First-principles data

Mo(110) slab with a HCOO adsorbate layer, surface cell area 1.12 nm² | r2SCAN+rVV10//rev-vdW-DF2 | mean formation energy per adsorbate (11.6 per nm², against H2O(g), CH4(g) and H2(g)) 1.15 eV
atomic hydrogen overlayer on the ruthenium (10-11) surface, surface cell area 0.93 nm² | optB88-vdW//rev-vdW-DF2 | mean formation energy per adsorbate (1.1 per nm², against H2(g)) -0.61 eV | mean formation energy per adsorbate (4.3 per nm², against H2(g)) -0.60 eV | mean formation energy per adsorbate (7.6 per nm², against H2(g)) -0.56 eV | mean formation energy per adsorbate (9.7 per nm², against H2(g)) -0.54 eV | mean formation energy per adsorbate (11.9 per nm², against H2(g)) -0.53 eV | mean formation energy per adsorbate (15.1 per nm², against H2(g)) -0.50 eV
CH adsorbed on Al/Sc-terminated Al<sub>3</sub>Sc(111), surface cell area 1.16 nm² | rev-vdW-DF2 (remark: not checked against measurements; lies above a mixture of thinner and denser layers in rev-vdW-DF2) | mean formation energy per adsorbate (5.2 per nm², against CH4(g) and H2(g)) 1.20 eV
O adatom overlayer on Co/Si-terminated CoSi<sub>2</sub>(110), surface cell area 1.21 nm² | optB88-vdW//rev-vdW-DF2 (remark: not checked against measurements; the surface itself rearranges; at best metastable in rev-vdW-DF2; lies above a mixture of thinner and denser layers in rev-vdW-DF2; the program warned about an electronic state; may be far too high, as forms that rebuild the surface were set aside) | mean formation energy per adsorbate (18.1 per nm², against O2(g)) -3.36 eV